According to r2SCAN, the La2SbTe3 (100) surface (P4/nmm) (4.4 Å film) has an average nearest-neighbor distance of 3.109 Å, an extent of the slab's atomic coordinates along the surface normal of 3.802 Å and a shortest interatomic distance of 2.922 Å.
According to SG4, Hf4TaNb3N4 (I4mm) has a heat of formation of -1.22 eV atom⁻¹.
At the HSE06 level, the (110) surface of Ta5Mo4Ni (P4/mmm) (6.8 Å film) shows an average DOS within approximately ±0.2 eV of the Fermi level of 0.688 states/eV per atom.
At the HISS level, Ge substituting for Sn in Sn6SiO8 (F-43m) (16.7% Ge) shows a computed width of the largest electronic gap close to E_F of 2.636 eV and a computed E_LUMO − E_HOMO of 2.636 eV.
According to M06, Ga2B4As3Sb3 (P3m1) has a computed width of the largest electronic gap close to E_F of 1.675 eV and a computed E_LUMO − E_HOMO of 1.675 eV.
According to PBEsol, a neutral Ge interstitial (Ge_{i}) in ScRu2Ge2 (I4/mmm) (25-atom cell) has an average DOS within approximately ±0.4 eV of the Fermi level of 0.519 states/eV per atom.
In the lab, SiO2 (amorphous) shows an ionisation energy of 9.4 eV. At the HSE06 level, the (001) surface of stishovite (SiO2) (9.4 Å film) shows an ionization potential (IP) of 7.88 eV.
At the r2SCAN level, HfZr5Si3 (Amm2) shows a transverse sound velocity v_t of the polycrystalline aggregate of 3.451 km/s and a Debye temperature derived from elastic moduli of 422.6 K.
According to HSE06, the Ti3MoCo2 (101) surface (P4/mmm) (8.6 Å film) has an average DOS within approximately ±0.2 eV of the Fermi level of 0.539 states/eV per atom.
According to PBEsol, the Ag2HgGeS2Se2 (110) surface (Fmm2) (5.8 Å film) has a surface energy per unit area of 0.43 J m⁻².
At the PBEsol+U level, a neutral vacancy on the Na sublattice (VNa) in elpasolite K2NaFeF6 (40-atom cell) shows a total spin magnetic moment of the cell of 19 μB and a largest local spin magnetic moment μ_spin of 4.277 μB.
At the PET-OMat-S (machine-learned potential) level, Ti2Rh (I4/mmm) shows a mean atomic volume of 15.4 Å³/atom.
According to LDA, a neutral Te vacancy in CsCrTe2 (R-3m) (28-atom cell) has a total spin magnetic moment of the cell of 23 μB and a largest local spin magnetic moment μ_spin of 3.951 μB.
At the LDA level, the IrCo3Ni2 (11-20) surface (P3m1) (5.1 Å film) shows a total magnetic moment per atom of 1.19 μB per atom.
According to r2SCAN0, LiHg2InS4 (Pmn2_1) has a computed bandgap of 2.74 eV.
At the r2SCAN+D3(BJ)-ATM level, a neutral N-on-Br antisite (NBr) in Li5NBr2 (Immm) (40-atom cell, from the pure elements) shows an energy of formation of 6.13 eV.